| compound | symmetry | case | theory | remark | result |
|---|---|---|---|---|---|
| CaNb₂CN₂ | P6₃/mmc, no. 194 | - | r2SCAN | - | K0 219 GPa |
| CaV2O6 | P4/nbm | temperature: 300 | Boltzmann equation in PET-MAD, on a structure that the potential relaxed and DFT didn't | - | relative coherence contribution to the lattice thermal conductivity at 300 K (BTE, machine-learned potential) 28.15 %; MLIP-BTE ratio of four-phonon to total scattering for heat-conducting modes at T = 300 K 16.0 %; Λ at κ_cum/κL = 0.5 (MLP-based phonon BTE, 300 K) 6.8 nm; aa component of the lattice thermal conductivity tensor at 300 K (phonon Boltzmann equation, ML interatomic potential) 1.63 W m⁻¹ K⁻¹; κL along b at 300 K (BTE, MLIP) 1.63 W m⁻¹ K⁻¹; κL along c at 300 K (MLIP-BTE) 2.17 W m⁻¹ K⁻¹ |
| Sc₃CN | P3m1, no. 156 | - | r2SCAN | - | K0 112 GPa |
| CuBe₂O₃ | P4₂/mmc, no. 131 | temperature: 300 | Boltzmann equation in the hybrid HSE06 | - | avg. phonon linewidth/frequency (300 K, BTE, HSE06) 0.37 %; relative weight of the Wigner coherence term in κ_lat at 300 K (BTE with the HSE06 hybrid functional) 0.50 % |
| Y₂PaRu₂ | Fdd2, no. 43 | - | anisotropic Eliashberg theory in r2SCAN | - | superconducting transition temperature from anisotropic Eliashberg theory with the r2SCAN functional 7.2 K |
| AgAlP₂Se₆ | P3̄1c, no. 163 | - | HSE06+D3 | relaxed again to a c axis 13% shorter than its try's | highest Γ-point phonon frequency without LO–TO splitting (HSE06) 514 cm-1; fraction of the total IR intensity in the strongest line (HSE06) 54 %; HSE06 IIR of the most intense line 1194 km/mol per formula unit; summed intensity of all IR-active modes per unit volume with the HSE06 hybrid functional 10.01 km/mol per Å³; wavenumber of the most intense infrared band calculated with HSE06 253 cm-1 |
| orthorhombic CaVO₃ (121) surface | Pnma, no. 62 | - | r2SCAN | - | surface energy σ 1.10 J/m2 |
| CdTeSe | P2₁3, no. 198 | - | HSE06 | - | theoretical smallest valence-to-conduction band separation at the same k-point 1.44 eV |